Simulation summary

Task: estimate the r2SCAN+rVV10 result for the band of the Si-O stretch of OH bonded to Si (mixed with the motion of the slab's own bonds; bend of OH bonded to Si; the higher in wavenumber of 2 such; 2 modes per cell) at the reacting site after the step O-H* + SiMe2(NMe2)2 → O-SiMe2(NMe2)* + HNMe2 on α-cristobalite SiO2(101) slab bearing 4.9 single silanols (≡Si-OH) per square nanometer of surface (cell covering 1.6 square nanometres) (remark: such values missed their lab check in r2SCAN+rVV10; the product may have lower forms).
Answer: harmonic wavenumber of the band's lowest mode 966 cm-1 and harmonic wavenumber of the band's highest mode 973 cm-1